{"formula": "V2AlC", "sg": "P63/mmc", "case": "interstitial Ir diffusion", "xc": "optB86b-vdW on r²SCAN geometries", "remark": "not checked against measurements", "in-plane migration barrier, (001) plane [eV]": 0.18, "Em (3D), upper bound [eV]": 5.90, "formation energy of the highest transition state for Ir migration, referenced to bulk Ir [eV]": 2.43}
{"formula": "diffusion of the pair of substitutional Ge and a vacancy on Ni sites along the Σ5 (310)[001] symmetric tilt grain boundary in CsCl-type NiAl", "xc": "PBEsol", "remark": "not checked against measurements; a lower path may exist", "migration energy along [001] [eV]": 1.19}
{"formula": "HfC", "sg": "Fm-3m", "case": "Cd diffusing by the vacancy mechanism, on Hf's site, paired with a vacancy of Hf", "xc": "PBEsol on r²SCAN geometries", "remark": "not checked against measurements; a lower resting form isn't counted; a lower path may be missing; activation energies built on it missed their lab check", "3D migration barrier [eV]": 3.88, "highest saddle-point energy for solute jumps, relative to the most stable solute–vacancy pair [eV]": 3.49}
{"formula": "NbAl3", "sg": "I4/mmm", "case": "Ga diffusing by the vacancy mechanism, on Al's site, paired with a vacancy of Al", "xc": "RPBE on r²SCAN geometries", "remark": "not checked against measurements; activation energies built on it missed their lab check", "in-plane migration barrier, (001) plane [eV]": 0.95, "Em (3D), upper bound [eV]": 1.14, "highest saddle-point energy for solute jumps, relative to the most stable solute–vacancy pair [eV]": 0.77}
{"formula": "diffusion of the interstitial H along the coincidence interface of IrAl(110) with O-terminated α-quartz SiO2(0001)", "case": "matched at 10:6 surface cells, rotated by 0°, SiO2 strained by 1.4% and -0.6%", "xc": "PBEsol", "remark": "the same calculation in r2SCAN missed its lab check; an idealized interface", "migration energy along [001] [eV]": 1.25, "migration energy along [1-10] [eV]": 0.93, "lowest-direction migration energy relative to bulk [eV]": 0.38, "migration barrier in the easiest direction minus the bulk's, plus the segregation energy [eV]": -2.11}
{"formula": "zinc-blende AlAs", "sg": "F-43m", "case": "Ga migration by the interstitial mechanism, path: the lowest for long-range travel, charge +1", "xc": "r2SCAN", "remark": "not checked against measurements", "Em [eV]": 1.36, "pressure derivative of the migration barrier, dE_m/dP [Å^3]": 8.5, "dE_m/dε for in-plane biaxial strain, (001) plane (ε > 0 in tension, min. over orientations) [meV/%]": -50, "strain derivative of the migration barrier for biaxial strain in the (001) plane (tensile positive), maximum over orientations [meV/%]": -26, "minimum strain derivative of the migration barrier over orientations, uniaxial stress along [110] (tensile strain positive) [meV/%]": -91, "(∂Em/∂ε)_max over orientations, uniaxial stress along [110], tension positive [meV/%]": 42}
{"formula": "missing tungsten atom on the C11b WSi2(110) surface terminated by both silicon and tungsten", "case": "ideal cut", "xc": "r2SCAN", "remark": "this method missed its lab check on pure metals' adatoms; this ideal face wouldn't be stable in equilibrium", "migration energy along [-110] [eV]": 1.97}
{"formula": "IrSi", "sg": "Pnma", "case": "V migration by the vacancy mechanism, on Ir's site, paired with a vacancy of Ir, axes b < a < c", "xc": "RPBE on r²SCAN geometries", "remark": "not checked against measurements; an upper bound; activation energies built on it missed their lab check", "in-plane migration barrier, (011) plane [eV]": 2.88, "Em (3D), upper bound [eV]": 2.88, "highest saddle-point energy for solute jumps, relative to the most stable solute–vacancy pair [eV]": 2.69}
{"formula": "RuSi", "sg": "Pm-3m", "case": "W migration by the vacancy mechanism, on Si's site, paired with a vacancy of Si", "xc": "PBEsol on r²SCAN geometries", "remark": "not checked against measurements; an upper bound; activation energies built on it missed their lab check", "3D migration barrier [eV]": 3.90, "highest saddle-point energy for solute jumps, relative to the most stable solute–vacancy pair [eV]": 2.76}
{"formula": "diffusion of the pair of substitutional B and a vacancy on Si sites in bulk tetragonal MoSi2", "xc": "r2SCAN", "remark": "this method missed its lab check", "migration energy barrier [eV]": 0.61}
{"formula": "ZrB2", "sg": "P6/mmm", "case": "interstitial vanadium diffusion", "xc": "RPBE on r²SCAN geometries", "remark": "not checked against measurements", "in-plane migration barrier, (001) plane [eV]": 1.10, "3D migration barrier [eV]": 1.22}
{"formula": "VN", "sg": "P-6m2", "case": "Al diffusing by the vacancy mechanism, starting from Al on N's site and a vacancy of N, whose lowest pair has Al moved to V's site", "xc": "r2SCAN", "remark": "not checked against measurements; a structure wasn't relaxed in its final electronic state; an upper bound; activation energies built on it missed their lab check", "in-plane migration barrier, (001) plane [eV]": 3.01, "Em (3D), upper bound [eV]": 3.32, "highest saddle-point energy for solute jumps, relative to the most stable solute–vacancy pair [eV]": 1.99}
{"formula": "ZrN", "sg": "Fm-3m", "case": "interstitial Ge diffusion", "xc": "RPBE on r²SCAN geometries", "remark": "not checked against measurements", "3D migration barrier [eV]": 2.87, "formation energy of the highest transition state for Ge migration, referenced to bulk Ge [eV]": 10.74}
{"formula": "RuAl", "sg": "Pm-3m", "case": "Nb diffusing by the vacancy mechanism, on Al's site, paired with a vacancy of Al", "xc": "RPBE on r²SCAN geometries", "remark": "not checked against measurements; activation energies built on it missed their lab check", "3D migration barrier [eV]": 3.40, "highest saddle-point energy for solute jumps, relative to the most stable solute–vacancy pair [eV]": 3.40}
{"formula": "diffusion of the pair of substitutional Cu and a vacancy on Ti sites along the Σ5 (210)[001] symmetric tilt grain boundary in rock-salt TiN", "xc": "RPBE", "remark": "not checked against measurements", "migration energy along [001] [eV]": 2.56}
{"formula": "Ta2N", "sg": "P-31m", "case": "Sb migration by the interstitial mechanism", "xc": "optB86b-vdW on r²SCAN geometries", "remark": "not checked against measurements", "in-plane migration barrier, (001) plane [eV]": 1.18, "3D migration barrier [eV]": 2.76, "formation energy of the highest transition state for Sb migration, referenced to bulk Sb [eV]": 9.94}
{"formula": "TiSi2", "sg": "Cmcm", "case": "Li diffusing by the vacancy mechanism, on Si's site, paired with a vacancy of Si, axes a < c < b", "xc": "RPBE on r²SCAN geometries", "remark": "not checked against measurements; activation energies built on it missed their lab check", "migration energy along [100] [eV]": 0.69, "upper estimate of the hopping barrier for two-dimensional migration within the (010) plane [eV]": 0.71, "Em (3D), upper bound [eV]": 1.76, "highest saddle-point energy for solute jumps, relative to the most stable solute–vacancy pair [eV]": 0.28}
{"formula": "OsAl", "sg": "Pm-3m", "case": "Li diffusing by the vacancy mechanism, on Al's site, paired with a vacancy of Al", "xc": "r2SCAN", "remark": "not checked against measurements; a lower, disordered structure isn't counted; a lower path may be missing; activation energies built on it missed their lab check", "3D migration barrier [eV]": 3.48, "highest saddle-point energy for solute jumps, relative to the most stable solute–vacancy pair [eV]": 3.48}
{"formula": "TaSi2", "sg": "P6222", "case": "Re migration by the interstitial mechanism", "xc": "optB86b-vdW on r²SCAN geometries", "remark": "not checked against measurements", "3D migration barrier [eV]": 1.65, "formation energy of the highest transition state for Re migration, referenced to bulk Re [eV]": 5.74}
{"formula": "C-type Y2O3", "case": "interstitial Cl diffusion, path: the lowest for long-range travel, charge +1", "xc": "r2SCAN", "remark": "not checked against measurements", "Em [eV]": 1.55}
{"formula": "Au", "sg": "Fm-3m", "case": "Li migration by the vacancy mechanism, on Au's site, paired with a vacancy of Au", "xc": "RPBE on r²SCAN geometries", "remark": "not checked against measurements", "3D migration barrier [eV]": 0.49, "highest saddle-point energy for solute jumps, relative to the most stable solute–vacancy pair [eV]": 0.34, "solute–vacancy binding energy (positive = attractive) [eV]": -0.03}
{"formula": "diffusion of the pair of substitutional Ru and a vacancy on Ni sites along the (110) twin boundary in MnP-type NiSi", "xc": "RPBE", "remark": "not checked against measurements", "migration energy along [001] [eV]": 2.18, "migration energy along [1-10] [eV]": 2.18, "lowest-direction migration energy relative to bulk [eV]": -0.46, "migration barrier in the easiest direction minus the bulk's, plus the segregation energy [eV]": -0.95}
{"formula": "cubic Sc2O3", "sg": "Ia-3", "case": "interstitial Co diffusion, path: the lowest for long-range travel, charge +1", "xc": "r2SCAN", "remark": "not checked against measurements", "Em [eV]": 1.51, "pressure derivative of the migration barrier, dE_m/dP [Å^3]": 4.2}
{"formula": "NbC", "sg": "Fm-3m", "case": "Ca diffusing by the vacancy mechanism, on Nb's site, paired with a vacancy of Nb", "xc": "optB86b-vdW on r²SCAN geometries", "remark": "not checked against measurements; activation energies built on it missed their lab check", "3D migration barrier [eV]": 5.11, "highest saddle-point energy for solute jumps, relative to the most stable solute–vacancy pair [eV]": 3.81}